DFT results

Pd-Cd compound PdCd in P4/mmm, r²SCAN geometry
functional: LAK
(ρ₀λ)_a, constant mean free path: 14.1 ×10⁻¹⁶ Ω m²
(ρ₀λ)_c, constant mean free path: 8.64 ×10⁻¹⁶ Ω m²
resistivity scaling figure of merit ρλ (constant-λ approximation, from orientation-averaged σ): 11.7 ×10⁻¹⁶ Ω m²

YSi2 in P6/mmm, r2SCAN structure
functional: HSE06 hybrid DFT
remark: the lattice has imaginary phonons at 295 K in one or more functionals
(ρ₀λ)_a, constant mean free path: 6.71 ×10⁻¹⁶ Ω m²
(ρ₀λ)_c, constant mean free path: 12.9 ×10⁻¹⁶ Ω m²
resistivity scaling figure of merit ρλ (constant-λ approximation, from orientation-averaged σ): 7.99 ×10⁻¹⁶ Ω m²

molybdenum arsenide Mo5As4 in I4/m, r²SCAN geometry
functional: r2SCAN + spin-orbit coupling
(ρ₀λ)_a, constant mean free path: 38.7 ×10⁻¹⁶ Ω m²
(ρ₀λ)_c, constant mean free path: 9.47 ×10⁻¹⁶ Ω m²
resistivity scaling figure of merit ρλ (constant-λ approximation, from orientation-averaged σ): 19.1 ×10⁻¹⁶ Ω m²

SnTi2C MAX phase, r²SCAN geometry
functional: r2SCAN + spin-orbit coupling
(ρ₀λ)_a, constant mean free path: 10.4 ×10⁻¹⁶ Ω m²
(ρ₀λ)_c, constant mean free path: 28.3 ×10⁻¹⁶ Ω m²
resistivity scaling figure of merit ρλ (constant-λ approximation, from orientation-averaged σ): 13.2 ×10⁻¹⁶ Ω m²

CdMo6S8 in R-3, r2SCAN structure
functional: HSE06 hybrid DFT
(ρ₀λ)_a, constant mean free path: 34.0 ×10⁻¹⁶ Ω m²
(ρ₀λ)_c, constant mean free path: 31.2 ×10⁻¹⁶ Ω m²
resistivity scaling figure of merit ρλ (constant-λ approximation, from orientation-averaged σ): 33.0 ×10⁻¹⁶ Ω m²

WC-type MoP
functional: DFT (PBEsol)
remark: not checked against measurements
(ρ₀λ)_a, constant mean free path: 12.4 ×10⁻¹⁶ Ω m²
(ρ₀λ)_c, constant mean free path: 8.93 ×10⁻¹⁶ Ω m²
product of bulk resistivity and electron mean free path, averaged over current directions, with constant mean free path: 11.0 ×10⁻¹⁶ Ω m²

lutetium nickel arsenide LuNi4As2 in P4_2/mnm, r²SCAN geometry
functional: LAK
(ρ₀λ)_a, constant mean free path: 22.5 ×10⁻¹⁶ Ω m²
(ρ₀λ)_c, constant mean free path: 11.4 ×10⁻¹⁶ Ω m²
resistivity scaling figure of merit ρλ (constant-λ approximation, from orientation-averaged σ): 17.0 ×10⁻¹⁶ Ω m²

lutetium nickel phosphide LuNi4P2 in P4_2/mnm, r²SCAN geometry
functional: HSE06 hybrid DFT
(ρ₀λ)_a, constant mean free path: 14.5 ×10⁻¹⁶ Ω m²
(ρ₀λ)_c, constant mean free path: 17.2 ×10⁻¹⁶ Ω m²
resistivity scaling figure of merit ρλ (constant-λ approximation, from orientation-averaged σ): 15.3 ×10⁻¹⁶ Ω m²

MgZn2-type CdCu2, r²SCAN geometry
functional: r2SCAN meta-GGA
(ρ₀λ)_a, constant mean free path: 8.94 ×10⁻¹⁶ Ω m²
(ρ₀λ)_c, constant mean free path: 10.9 ×10⁻¹⁶ Ω m²
resistivity scaling figure of merit ρλ (constant-λ approximation, from orientation-averaged σ): 9.50 ×10⁻¹⁶ Ω m²

Sc-Cd compound ScCd7 in Cmcm, structure optimized with r2SCAN, axes chosen so that b > c > a
functional: r2SCAN + spin-orbit coupling
(ρ₀λ)_a, constant mean free path: 18.4 ×10⁻¹⁶ Ω m²
product of bulk resistivity and electron mean free path for current along b, with constant mean free path: 16.9 ×10⁻¹⁶ Ω m²
(ρ₀λ)_c, constant mean free path: 17.5 ×10⁻¹⁶ Ω m²
resistivity scaling figure of merit ρλ (constant-λ approximation, from orientation-averaged σ): 17.6 ×10⁻¹⁶ Ω m²

Nb6Zn7 in R-3m, r2SCAN structure
functional: LAK
(ρ₀λ)_a, constant mean free path: 38.7 ×10⁻¹⁶ Ω m²
(ρ₀λ)_c, constant mean free path: 24.3 ×10⁻¹⁶ Ω m²
resistivity scaling figure of merit ρλ (constant-λ approximation, from orientation-averaged σ): 32.3 ×10⁻¹⁶ Ω m²

ZrSiTe in P4/nmm, r2SCAN structure
functional: r2SCAN + spin-orbit coupling
remark: without dispersion, so weakly bound layers or chains may lie too far apart
(ρ₀λ)_a, constant mean free path: 20.8 ×10⁻¹⁶ Ω m²
(ρ₀λ)_c, constant mean free path: 187 ×10⁻¹⁶ Ω m²
resistivity scaling figure of merit ρλ (constant-λ approximation, from orientation-averaged σ): 29.6 ×10⁻¹⁶ Ω m²

RhSn2 in Cmce, r2SCAN structure, axes b < c < a
functional: DFT (PBEsol)
(ρ₀λ)_a, constant mean free path: 71.4 ×10⁻¹⁶ Ω m²
product of bulk resistivity and electron mean free path for current along b, with constant mean free path: 16.5 ×10⁻¹⁶ Ω m²
(ρ₀λ)_c, constant mean free path: 16.4 ×10⁻¹⁶ Ω m²
resistivity scaling figure of merit ρλ (constant-λ approximation, from orientation-averaged σ): 22.1 ×10⁻¹⁶ Ω m²

LuPdIn in P-62m, r2SCAN structure
functional: r2SCAN + spin-orbit coupling
(ρ₀λ)_a, constant mean free path: 23.7 ×10⁻¹⁶ Ω m²
(ρ₀λ)_c, constant mean free path: 9.34 ×10⁻¹⁶ Ω m²
resistivity scaling figure of merit ρλ (constant-λ approximation, from orientation-averaged σ): 15.7 ×10⁻¹⁶ Ω m²

C14 Os2La, r²SCAN geometry
functional: HSE06 hybrid DFT
(ρ₀λ)_a, constant mean free path: 12.5 ×10⁻¹⁶ Ω m²
(ρ₀λ)_c, constant mean free path: 17.2 ×10⁻¹⁶ Ω m²
resistivity scaling figure of merit ρλ (constant-λ approximation, from orientation-averaged σ): 13.8 ×10⁻¹⁶ Ω m²

Ni2LuB2C in I4/mmm, r²SCAN geometry
functional: DFT (PBEsol)
(ρ₀λ)_a, constant mean free path: 9.80 ×10⁻¹⁶ Ω m²
(ρ₀λ)_c, constant mean free path: 9.90 ×10⁻¹⁶ Ω m²
resistivity scaling figure of merit ρλ (constant-λ approximation, from orientation-averaged σ): 9.83 ×10⁻¹⁶ Ω m²

Ti3SiC2 in P6_3/mmc, r²SCAN geometry
functional: DFT (PBEsol)
(ρ₀λ)_a, constant mean free path: 15.7 ×10⁻¹⁶ Ω m²
(ρ₀λ)_c, constant mean free path: 15.0 ×10⁻¹⁶ Ω m²
resistivity scaling figure of merit ρλ (constant-λ approximation, from orientation-averaged σ): 15.5 ×10⁻¹⁶ Ω m²

platinum cadmium arsenide Pt5CdAs in P4/mmm, r²SCAN geometry
functional: r2SCAN meta-GGA
(ρ₀λ)_a, constant mean free path: 15.4 ×10⁻¹⁶ Ω m²
(ρ₀λ)_c, constant mean free path: 15.4 ×10⁻¹⁶ Ω m²
resistivity scaling figure of merit ρλ (constant-λ approximation, from orientation-averaged σ): 15.4 ×10⁻¹⁶ Ω m²

YAg2In in Fm-3m, r2SCAN structure
functional: r2SCAN + spin-orbit coupling
product of bulk resistivity and electron mean free path, ρ₀λ, for constant mean free path: 16.7 ×10⁻¹⁶ Ω m²

gamma2′-CdAu, DFT-r2SCAN optimised structure, b_0 < a_0 < c_0
functional: HSE06 hybrid DFT
(ρ₀λ)_a, constant mean free path: 9.03 ×10⁻¹⁶ Ω m²
product of bulk resistivity and electron mean free path for current along b, with constant mean free path: 9.43 ×10⁻¹⁶ Ω m²
(ρ₀λ)_c, constant mean free path: 9.85 ×10⁻¹⁶ Ω m²
resistivity scaling figure of merit ρλ (constant-λ approximation, from orientation-averaged σ): 9.42 ×10⁻¹⁶ Ω m²

Lu-Pd-Al compound LuPdAl in P-62m
functional: DFT (PBEsol)
remark: not checked against measurements; the lattice has imaginary phonons at 295 K in one or more functionals
(ρ₀λ)_a, constant mean free path: 18.7 ×10⁻¹⁶ Ω m²
(ρ₀λ)_c, constant mean free path: 7.78 ×10⁻¹⁶ Ω m²
product of bulk resistivity and electron mean free path, averaged over current directions, with constant mean free path: 12.7 ×10⁻¹⁶ Ω m²

Rh2LaB2C in I4/mmm, r²SCAN geometry
functional: DFT (PBEsol)
(ρ₀λ)_a, constant mean free path: 12.2 ×10⁻¹⁶ Ω m²
(ρ₀λ)_c, constant mean free path: 18.1 ×10⁻¹⁶ Ω m²
resistivity scaling figure of merit ρλ (constant-λ approximation, from orientation-averaged σ): 13.7 ×10⁻¹⁶ Ω m²

SrPd2Bi2 in P21/m, r2SCAN structure, axes b < a < c
functional: HSE06 hybrid DFT
remark: without dispersion, so weakly bound layers or chains may lie too far apart
resistivity scaling figure of merit ρλ (constant-λ approximation, from orientation-averaged σ): 19.8 ×10⁻¹⁶ Ω m²

palladium phosphide PdP3 in Im-3, r²SCAN geometry
functional: r2SCAN + spin-orbit coupling
product of bulk resistivity and electron mean free path, ρ₀λ, for constant mean free path: 25.2 ×10⁻¹⁶ Ω m²

L12 Pd3Y, r²SCAN geometry
functional: r2SCAN + spin-orbit coupling
product of bulk resistivity and electron mean free path, ρ₀λ, for constant mean free path: 16.6 ×10⁻¹⁶ Ω m²

calcium thallium nitride Ca7Tl3N2 in Cmmm, r2SCAN-relaxed structure, c < a < b
functional: LAK
(ρ₀λ)_a, constant mean free path: 26.5 ×10⁻¹⁶ Ω m²
product of bulk resistivity and electron mean free path for current along b, with constant mean free path: 46.5 ×10⁻¹⁶ Ω m²
(ρ₀λ)_c, constant mean free path: 13.8 ×10⁻¹⁶ Ω m²
resistivity scaling figure of merit ρλ (constant-λ approximation, from orientation-averaged σ): 22.8 ×10⁻¹⁶ Ω m²

Heusler AlHfCu2
functional: TASK
remark: not checked against measurements
product of bulk resistivity and electron mean free path, ρ₀λ, for constant mean free path: 11.9 ×10⁻¹⁶ Ω m²

palladium silver phosphide Pd5AgP in P4/mmm
functional: r2SCAN + spin-orbit coupling
remark: not checked against measurements
(ρ₀λ)_a, constant mean free path: 13.3 ×10⁻¹⁶ Ω m²
(ρ₀λ)_c, constant mean free path: 13.1 ×10⁻¹⁶ Ω m²
product of bulk resistivity and electron mean free path, averaged over current directions, with constant mean free path: 13.2 ×10⁻¹⁶ Ω m²

D022 Ni3V
functional: DFT (PBEsol)
remark: not checked against measurements
(ρ₀λ)_a, constant mean free path: 11.8 ×10⁻¹⁶ Ω m²
(ρ₀λ)_c, constant mean free path: 11.4 ×10⁻¹⁶ Ω m²
product of bulk resistivity and electron mean free path, averaged over current directions, with constant mean free path: 11.7 ×10⁻¹⁶ Ω m²

lanthanum osmium boride LaOs2B2 in Fddd, r2SCAN-optimized geometry with lattice parameters a < b < c
functional: HSE06 hybrid DFT
(ρ₀λ)_a, constant mean free path: 57.9 ×10⁻¹⁶ Ω m²
product of bulk resistivity and electron mean free path for current along b, with constant mean free path: 20.3 ×10⁻¹⁶ Ω m²
(ρ₀λ)_c, constant mean free path: 25.1 ×10⁻¹⁶ Ω m²
resistivity scaling figure of merit ρλ (constant-λ approximation, from orientation-averaged σ): 28.2 ×10⁻¹⁶ Ω m²

ScRu6P4 in P-6m2, r2SCAN structure
functional: DFT (PBEsol)
(ρ₀λ)_a, constant mean free path: 41.5 ×10⁻¹⁶ Ω m²
(ρ₀λ)_c, constant mean free path: 9.84 ×10⁻¹⁶ Ω m²
resistivity scaling figure of merit ρλ (constant-λ approximation, from orientation-averaged σ): 20.0 ×10⁻¹⁶ Ω m²

Sr-Au compound SrAu5 in P6/mmm
functional: DFT (PBEsol)
remark: not checked against measurements
(ρ₀λ)_a, constant mean free path: 19.8 ×10⁻¹⁶ Ω m²
(ρ₀λ)_c, constant mean free path: 8.81 ×10⁻¹⁶ Ω m²
product of bulk resistivity and electron mean free path, averaged over current directions, with constant mean free path: 14.0 ×10⁻¹⁶ Ω m²